Calculated properties

Cu (Fm-3m), substitutional-interstitial Ag-H pair (Ag on the Cu site), 108-site supercell, 4.00 Å apart, sharing 1 host neighbour, H beside 6 Cu
functional: RPBE on rescaled r²SCAN geometries
remark: not checked against measurements
pair binding energy (positive when binding is favorable): 0.000 eV

Al adatom on free-standing DV-graphene with 4 rim C atoms exchanged for O
functional: HSE06+rVV10 on r²SCAN+rVV10 geometries
remark: the same calculation in r2SCAN+rVV10 missed its lab check
binding energy at the global-minimum site with respect to the free atom, positive if bound: 1.66 eV
relative energy of the permeation transition state (reference: isolated atom): -0.11 eV
energy change from an adatom on the pristine sheet to the most stable site: -0.53 eV
energy at the top of the pass-through path measured from the adatom state on the pristine monolayer: 1.03 eV